Computed values

Task: estimate the r²SCAN result for tetragonal BeHg2Te3 (I4/mmm, No. 139).
Answer: DOS near EF (about ±0.2 eV) 0.465 states/eV per atom

Q: What does TM give for V2Cr2C3 (C2/m) (+1.5% biaxial strain in the (001) plane, other dimensions held)?
A: The DOS near EF (about ±0.2 eV) is 0.688 states/eV per atom.